Computed values

NbPtTe4 (space group P2/m) by r2SCAN+D3(BJ) => mean distance from the Te site to its 3 nearest neighbours 2.755 Å
monoclinic PtSnTe4 (space group C2/m) by PBE+D3(BJ) => mean distance from the Te site to its 3 nearest neighbours 2.852 Å
monoclinic MoTaTe4 (space group Pm) by rev-vdW-DF2 => mean distance from the Te site to its 3 nearest neighbours 2.766 Å
monoclinic TaZr2HfTe8 (space group P2/m) by PBE+D3(BJ) => mean distance from the Te site to its 3 nearest neighbours 2.857 Å
monoclinic GaMnTe2I (space group P2/m) by DFT-r2SCAN => mean distance from the Te site to its 3 nearest neighbours 2.735 Å